Q: What does HSEsol give for In6LuScO2 (Fm-3m)?
A: The electronic DOS in a window of about ±0.2 eV centered on the Fermi energy is 0.610 states/eV per atom.

Task: estimate the r2SCAN result for AlAg2La2 (Immm, No. 71).
Answer: electronic DOS in a window of about ±0.2 eV centered on the Fermi energy 0.932 states/eV per atom, modulus of rigidity (Hill average) 14.94 GPa, Young's modulus (Voigt–Reuss–Hill average) 41.52 GPa, Poisson's ratio (Voigt–Reuss–Hill average) 0.390, longitudinal acoustic velocity (polycrystalline average) 3.501 km s⁻¹ and transverse acoustic velocity v_T in polycrystalline form 1.487 km s⁻¹

Q: What does r2SCAN give for TiIrZn2 (F-43m)?
A: The electronic DOS in a window of about ±0.2 eV centered on the Fermi energy is 0.720 states/eV per atom, the Fermi velocity averaged over the Fermi surface is 3.450 10⁵ m/s, the Drude ħω_p (rms average over x, y and z) is 4.265 eV and the direction-averaged ρλ is 10.34 10⁻¹⁶ Ω m².

Task: estimate the LDA result for CuBaPF (P4/nmm, No. 129).
Answer: electronic DOS in a window of about ±0.2 eV centered on the Fermi energy 0.342 states/eV per atom

Q: What does PBEsol give for CaPdAlSi2 (I-4m2) (+1.2% biaxial strain in the (100) plane)?
A: The electronic DOS in a window of about ±0.2 eV centered on the Fermi energy is 0.220 states/eV per atom, the total energy per atom referenced to zero strain is 3.100 meV atom⁻¹ and the average in-plane stress (tensile positive) is 2.387 GPa.

Task: estimate the LDA result for AgCu (I4_1/amd, No. 141).
Answer: electronic DOS in a window of about ±0.2 eV centered on the Fermi energy 0.278 states/eV per atom, Fermi velocity averaged over the Fermi surface 11.82 10⁵ m/s, c11 168.8 GPa, c12 169.5 GPa, c13 142.9 GPa and c33 201.1 GPa

Task: estimate the HSE06 result for RuWNbC3 (Cm, No. 8).
Answer: electronic DOS in a window of about ±0.2 eV centered on the Fermi energy 0.193 states/eV per atom

Task: estimate the r2SCAN result for AlPdLi2 (F-43m, No. 216) (lattice fixed to that of Li2AgAl).
Answer: electronic DOS in a window of about ±0.2 eV centered on the Fermi energy 0.377 states/eV per atom, Fermi velocity averaged over the Fermi surface 8.581 10⁵ m/s, Drude ħω_p (rms average over x, y and z) 7.215 eV and direction-averaged ρλ 8.848 10⁻¹⁶ Ω m²

Task: estimate the MVS result for Zn5Ag3 (Cmmm, No. 65).
Answer: electronic DOS in a window of about ±0.2 eV centered on the Fermi energy 0.240 states/eV per atom

Q: What does LDA (VWN) give for In2Sc4N (I4/mmm, No. 139)?
A: The electronic DOS in a window of about ±0.2 eV centered on the Fermi energy is 0.737 states/eV per atom.

Q: What does r2SCAN+SOC give for WZrSi (Fmmm, No. 69)?
A: The electronic DOS in a window of about ±0.2 eV centered on the Fermi energy is 0.585 states/eV per atom.

Task: estimate the WC result for SnAgCu (P4/nmm, No. 129).
Answer: electronic DOS in a window of about ±0.2 eV centered on the Fermi energy 0.395 states/eV per atom

Q: What does HSE06 give for Rh5Mg (R32, No. 155) ((0001) biaxial strain, ε = -1.2%)?
A: The electronic DOS in a window of about ±0.2 eV centered on the Fermi energy is 0.914 states/eV per atom, the total energy per atom referenced to zero strain is 5.721 meV atom⁻¹ and the average in-plane stress (tensile positive) is -5.430 GPa.

Q: What does LDA give for copper germanium telluride (Imm2, No. 44) ((010) biaxial strain, ε = -2%)?
A: The electronic DOS in a window of about ±0.2 eV centered on the Fermi energy is 0.169 states/eV per atom.

Q: What does HSE06 give for Ni4YSi (Cmmm, No. 65) (lattice fixed to that of YNi4Al)?
A: The electronic DOS in a window of about ±0.2 eV centered on the Fermi energy is 0.432 states/eV per atom.

Task: estimate the LDA result for Ca2Pd3Cu (R-3m) (on the lattice of Ca2Pd3Ag).
Answer: electronic DOS in a window of about ±0.2 eV centered on the Fermi energy 0.442 states/eV per atom

Task: estimate the PBEsol result for AlIr2TaCa (I-4m2, No. 119).
Answer: electronic DOS in a window of about ±0.2 eV centered on the Fermi energy 0.650 states/eV per atom, modulus of rigidity (Hill average) 39.58 GPa, Young's modulus (Voigt–Reuss–Hill average) 109.1 GPa, c11 177.5 GPa, c12 125.2 GPa and c13 126.3 GPa

Task: estimate the r2SCAN+D3(BJ) result for ε-Hf3N2.
Answer: electronic DOS in a window of about ±0.2 eV centered on the Fermi energy 0.250 states/eV per atom

Q: What does rSCAN give for face-centered cubic platinum?
A: The electronic DOS in a window of about ±0.2 eV centered on the Fermi energy is 1.774 states/eV per atom and the Fermi velocity averaged over the Fermi surface is 4.352 10⁵ m/s.

Task: estimate the PBEsol result for Cd2Sc2C (R-3m, No. 166).
Answer: electronic DOS in a window of about ±0.2 eV centered on the Fermi energy 0.594 states/eV per atom, modulus of rigidity (Hill average) 34.49 GPa, Young's modulus (Voigt–Reuss–Hill average) 89.53 GPa, c11 135.2 GPa, c12 55.90 GPa and c13 40.03 GPa

Task: estimate the optB88-vdW+SOC result for RuPtW (P4/nmm, No. 129).
Answer: electronic DOS in a window of about ±0.2 eV centered on the Fermi energy 0.612 states/eV per atom

Q: What does HSE06 give for Al3Cu4Mo (P4/mmm, No. 123)?
A: The electronic DOS in a window of about ±0.2 eV centered on the Fermi energy is 0.386 states/eV per atom, the modulus of rigidity (Hill average) is 49.43 GPa, the Young's modulus (Voigt–Reuss–Hill average) is 132.9 GPa, the c11 is 232.8 GPa, the c12 is 68.94 GPa and the c13 is 132.8 GPa.

Task: estimate the HSE06 result for ZnHf4O2S (P-6m2, No. 187).
Answer: electronic DOS in a window of about ±0.2 eV centered on the Fermi energy 0.488 states/eV per atom

Task: estimate the LDA result for Ti2HfN2 (Immm, No. 71).
Answer: electronic DOS in a window of about ±0.2 eV centered on the Fermi energy 0.383 states/eV per atom